When tetragonal Ga4SnSb2Te (space group No. 121) is calculated with DFT (r2SCAN), the density is 5.43 g/cm³, the energy above competing phases is 18 meV/atom and the cohesive energy is 2.96 eV/atom. We ran DFT (r2SCAN) on a (011) slab of orthorhombic iridium germanide (IrGe) (space group No. 62) and found that its surface energy is 1.43 J/m². When triclinic barium phosphide (BaP8) (space group No. 2) is calculated with r²SCAN+rVV10, the formation energy is -0.41 eV per atom. When Ti8N5 (space group C2/m) is calculated with DFT (r2SCAN), the calculated band gap is 0.00 eV.